LAK ΔSCF on r²SCAN geometries gives an O atom (neighbours Zn at 1.83 Å (which has 3 O), Ga at 1.93 Å (5 O), In at 2.07 Å (5 O); 2.55 Å from the defect) at interstitial H (charge -1; as H on metal; nearest metals Zn at 1.7 Å, Ga at 1.8 Å, In at 2.6 Å, Ga at 3.2 Å and Zn at 3.2 Å) in In-Ga-Zn oxide (amorphous, 3:1:2 metal atomic ratio) (remark: not checked against measurements; a learned potential made the glass; usually not the lowest form at this charge; without the cell's charged background, about 0.2 eV higher per unit of positive charge) an O 1s core-level binding energy shift relative to the O average in the defect-free film of -0.68 eV.